Formula, Space group, Case, Functional, Remark, Result
HfTi9Ge6, P312, "neutral Ti vacancy (site 4 of 4), 32-atom cell, from the pure elements", hybrid DFT (HSE06), doubtful: it includes the strain energy of another functional's geometry, energy of formation 2.56 eV
AuI (gold iodide), "Cmme, orthorhombic", "S at the I position (SI), 1 in 16", r2SCAN+D3(BJ), "doubtful: the moment doesn't fit the electron count, so bands are partly filled on this k-mesh", net spin magnetic moment per cell 0.704 Bohr magnetons; max. atomic spin moment m_s 0.339 Bohr magnetons
Ti2Pd2In intermetallic, "P4/mbm, tetragonal", "(100)-oriented surface, 14.7 Å film", DFT (LDA), -, E_vac − E_F 3.83 eV
LaY4Al5 intermetallic, "P4/mmm, tetragonal", "(110)-oriented surface, 10.2 Å film", DFT (PBEsol), -, E_vac − E_F 3.20 eV
Ag2F8Sb(100), "C2/m, monoclinic", 10.0 Å film, DFT (r2SCAN), -, E_vac − E_F 7.08 eV
Rh2Pd intermetallic, "I4/mmm, tetragonal", "(100)-oriented surface, 8.1 Å film", DFT (r2SCAN), -, density of states N(E) averaged over approximately E_F ± 0.2 eV 1.745 states/eV per atom
SrCaNi4Sn2 intermetallic, "P-6m2, hexagonal", "neutral missing Sr atom (VSr), 32-atom cell, from the pure elements", DFT (r2SCAN), -, energy of formation 3.06 eV
O2SYb2, "P-3m1, trigonal", -, hybrid DFT (HSE06), -, density of states N(E) averaged over approximately E_F ± 0.4 eV 0.959 states/eV per atom
Zr2Pd3NiAl2 intermetallic, "P3m1, trigonal", "neutral missing Al atom (VAl) (next to 3 Ni and 3 Pd), 32-atom cell", SCAN+rVV10, -, density of states N(E) averaged over approximately E_F ± 0.4 eV 0.544 states/eV per atom
Ba3Ti4O9 (barium titanium oxide), "R-3m, rhombohedral", "neutral missing Ti atom (VTi) (site 1 of 2), 32-atom cell, from the pure elements", DFT (r2SCAN), -, energy of formation 2.29 eV
TaNiSi (tantalum nickel silicide), "R-3m, rhombohedral", -, r2SCAN+rVV10, -, formation energy per atom -0.19 eV/atom
LiSrP (lithium strontium phosphide), "P-6m2, hexagonal", "Lu at the Sr position (LuSr), 1 in 8", DFT (r2SCAN), -, a-axis length 4.246 angstrom; lattice parameter c 4.189 angstrom; avg. dopant–NN distance (12 neighbors) 3.127 angstrom; relative variation of the volume per atom -3.120 %
Zr3N4 (zirconium nitride), "R-3m, rhombohedral", "(11-20)-oriented surface, 3.4 Å film", hybrid DFT (HSE06), -, ionisation energy 4.71 eV
BBrMg2N2(001), "C2/c, monoclinic", 12.2 Å film, DFT (LDA), -, surface energy per unit area 0.64 J/m²
CsInVCl6 (cesium indium vanadium chloride), "P312, trigonal", -, DFT (r2SCAN), not the ground state, a-axis length 6.525 angstrom; lattice parameter c 7.893 angstrom; mass density 2.917 g/cc; mean nearest-neighbor separation 2.603 angstrom; minimum atomic pair distance r_min 2.486 angstrom
Ta4V2C3 (tantalum vanadium carbide), "P3m1, trigonal", "Nb at the Ta position (Nb_{Ta}) (site 3 of 4), 1 in 16", hybrid DFT (HSE06), -, ΔE_sub 0.17 eV